Simulation summary

Within PBEsol on r2SCAN geometries, V migration by the vacancy mechanism in Ti2AlN (space group P63/mmc) (on Al's site, paired with a vacancy of Al) is found to have a magnetic moment of V (in the lowest state) of 0 μB.